compound  space group  case  theory  remark  result  lab value
GeSiO4  P21/c  +0.75% uniaxial strain along [001]  PBEsol  -  computed smallest direct gap 2.947 eV  -
γ-HMnO2  -  under +2.25% shear between [100] and [010]  PBEsol  -  electron effective mass 1.51 m_e  -
Al2InN3  P-3m1  -  LDA  doubtful: it includes the strain energy of another functional's geometry  formation energy -0.97 eV/atom  -
CdGa2Sb2  Cmmm  -  r2SCAN+D3(BJ)  -  volume 23.9 Å³/atom  -
CoNi2Pd  P4/mmm  -  LDA  doubtful  magnetic moment 0.80 μB/atom  -
B4NPSb2  R3m  -  MACE-MPA-0 (machine-learned potential)  -  formation energy 0.42 eV/atom  -
rock-salt potassium fluoride  -  pressure: 8 GPa  MS2  -  electron effective mass 0.53 m_e  -
ZnTiCSe  R3m  -  PBE  -  elastic constant C33 93.39 GPa; elastic constant C44 13.71 GPa; hole mass (harmonic mean over directions) 0.893 m_e  -
As4B2Ba3  P212121  pressure: 6 GPa  r2SCAN  -  electron effective mass 0.50 m_e  -
antimony trisulfide  -  nanosheet, isotropic in-plane strain of +0.8%  revPBE+D3(BJ)  doubtful  hole mass (harmonic mean over directions) 0.450 m_e  -
PbMoS4  Cmmm  -  MACE-MPA-0 (machine-learned potential)  -  volume 24.8 Å³/atom  -
AlInO3  -  nanosheet  HSEsol  doubtful  ionization potential 9.22 eV  -
CoNiCu2  P3m1  -2% biaxial strain in the (0001) plane  PBE  -  lattice constant a 2.465 Å; lattice constant c 8.451 Å; density 9.141 g/cm³; mean distance to the nearest neighbour 2.463 Å; shortest distance from Ni to its first shell of neighbours 2.462 Å; longest distance from Ni to its first shell of neighbours 2.562 Å  -
galena (lead sulfide)  -  +2% [110] uniaxial strain  GW (G₀W₀@PBE)  -  computed smallest direct gap 0.618 eV  unstrained PbS (rocksalt, Fm-3m): smallest direct gap = 0.41 eV (300 K, direct)
Cd2O8SSe  Pm  +2% biaxial strain parallel to (001), zero out-of-plane strain  PBE  -  electron effective mass 0.39 m_e  -
Y2CoO4  I4/mmm  -  PBE  -  formation energy -2.57 eV/atom  -
HfZrTe2Se2  -  sheet, +0.8% biaxial strain in its plane  PBE  -  energy relative to the unstrained cell 1.154 meV/atom; mean in-plane stress, positive in tension 0.548 N/m  -
AlGaSb2  R3m  -  PBEsol  -  lattice constant a 4.339 Å; lattice constant c 21.25 Å; density 4.892 g/cm³; mean distance to the nearest neighbour 2.652 Å  -
CuPtSn2  P-3m1  (0001) biaxial strain, ε = +0.8%  PET-OMAD-S (machine-learned potential)  -  energy relative to the unstrained cell 1.340 meV/atom; mean in-plane stress, positive in tension 1.357 GPa  -
As2Ge2O5  P-3m1  -  rev-vdW-DF2  -  formation energy -0.82 eV/atom  -
Mn2NiZn  P4/mmm  -  MACE-MPA-0 (machine-learned potential)  -  elastic constant C44 116.8 GPa; Poisson's ratio (Hill average) 0.340; longitudinal speed of sound in a polycrystal 5.116 km/s; transverse speed of sound in a polycrystal 2.520 km/s; elastic Debye temperature 357.2 K  -
In2AlAs3  I-4m2  -2% uniaxial strain along [110]  MACE-MPA-0 (machine-learned potential)  -  lowest optical phonon at the zone centre (negative if imaginary) 55.13 cm⁻¹  -
NaCl-type aluminum phosphide  -  -  PET-OMAD-S (machine-learned potential)  -  volume 15.9 Å³/atom  -
MoO9Se2  Cmmm  pressure: 9 GPa  PET-MAD-S 1.6 (machine-learned potential)  -  volume 12.2 Å³/atom  -
PZT 50/50  Pmm2  -  HSE06  -  computed band gap 3.46 eV  -
N7W3Zr4  C2/m  -  r2SCAN  -  density of states within about 0.4 eV of the Fermi level 0.235 states/eV per atom  -
AlGa5N6  Cm  -  GFN1-xTB (tight binding)  -  volume 12.8 Å³/atom  -
Al2BaO6Zr  P4/mmm  -  MACE-MPA-0 (machine-learned potential)  -  formation energy -2.96 eV/atom  -
Hg4CdSeTe4  I-4  -  SevenNet-l3i5 (machine-learned potential)  -  bulk modulus 35 GPa  -
BO3Sb  P21/m  -  MACE-MPA-0 (machine-learned potential)  -  formation energy -1.97 eV/atom  -
SSeW  -  nanosheet  GFN1-xTB (tight binding)  -  electron effective mass 0.44 m_e  -
Ru3Pd2Ge2Si3  Cmmm  -  r2SCAN  -  longest distance from Si to its first shell of neighbours 2.625 Å  -